Calculated properties

Nb3Au (Pm-3n), Ga substituting for Au, 1 in 8
functional: SevenNet-l3i5 (machine-learned potential)
ΔE_sub: -0.61 eV

Co6CuNi3 (Amm2)
functional: DFT-PBEsol
DOS near EF (about ±0.4 eV): 1.025 states/eV per atom
spin polarisation in the vicinity of the Fermi level: -66.78 %
maximum local spin moment: 1.687 μ_B

Cd3Se4Sn (I-42m), Pb_Sn defect, 1 in every 4 substituted
functional: DFT-r2SCAN
ΔE_sub: -0.65 eV

B20 CoSi, Nb_Si defect, 1 in every 16 substituted
functional: DFT-HSE06
remark: doubtful: it includes the strain energy of another functional's geometry
ΔE_sub: 1.74 eV